Ta20C19 (C2/m), (001) face; r²SCAN; work function 3.43 eV
PaC (Fm-3m); r²SCAN; bulk modulus 180 GPa
Ca3PbS4 (Cmmm); G0W0 with the Wannier-Mott model (from r2SCAN) (remark: with the binding by the Wannier-Mott model); energy of the lowest direct exciton by G0W0 and the Bethe-Salpeter equation 3.82 eV
ordered In0.5Ga0.5F2 (P2_1/c); r²SCAN; formation energy -2.56 eV per atom
Sc7Ge3S4 (I4/mmm); r²SCAN; density 4.09 g/cm³; energy above competing phases 22 meV/atom; cohesive energy 5.30 eV/atom; states at Fermi level 0.27 per eV per atom
Mg25Al2O28 (R-3m); r²SCAN; density 3.54 g/cm³; energy above competing phases 51 meV/atom; cohesive energy 5.31 eV/atom
ScAuGe (P6_3mc), (0001) face; r²SCAN; surface energy 1.31 J/m²
Hf4AlBi2N2 (P6_3/mmc), (0001) face; r2SCAN+rVV10; work function 3.72 eV
TiO2 (Fmm2); r²SCAN; magnetic moment 0.00 μB per atom
Ti4N5 (I4/m), (130) face; r²SCAN; work function 3.72 eV
MnSbO4 (Cmmm); r2SCAN+U; formation energy -1.83 eV per atom
GdAgHg7Cd3Te4Se8 (P1); HSE06; calculated band gap 0.69 eV
In2Sn4Te (P-3m1); r²SCAN; density 5.53 g/cm³; energy above competing phases 63 meV/atom; cohesive energy 2.95 eV/atom; states at Fermi level 0.30 per eV per atom
HgScIO6 (P-31c); r2SCAN+rVV10; bulk modulus 117 GPa
B2AsP (Cmmm); r2SCAN+rVV10; bulk modulus 144 GPa
Pd5Pt4Bi (I4/mmm); r²SCAN; bulk modulus 189 GPa
NiPd3Hg4 (P4/mmm), (201) surface, slab: large; r²SCAN; adsorption energy of H by r2SCAN -0.30 eV; adsorption energy of O by r2SCAN 1.22 eV; adsorption energy of H less that of O by r2SCAN -1.52 eV
BaSc3O5 (Cmcm), (132) face; r²SCAN; work function 2.40 eV
Th4Si3Bi (R-3m), (01-18) face; r²SCAN (remark: on (01−18), N next to Th, H to Si and Th); barrier to splitting adsorbed NH3 in r2SCAN 0.97 eV; transition-state energy for splitting NH3 in r2SCAN -0.13 eV; energy of NH3's fragments side by side in r2SCAN -0.95 eV
InAlTeO6 (P-31c); r2SCAN+rVV10; formation energy -2.04 eV per atom
Ca7Bi2S10 (C2/m), spin polarization neglected; r2SCAN+rVV10; formation energy -1.88 eV per atom
CeHf3O8 (P-1); r²SCAN; calculated band gap 2.39 eV
RbNb3O8 (P2_1/m), (001) face, slab: large; the study of adsorption in HSE06+D4 (starting from r2SCAN's structures); adsorption energy of OH by HSE06+D4 2.39 eV
TiB (Pnma); r²SCAN; magnetic moment 0.00 μB per atom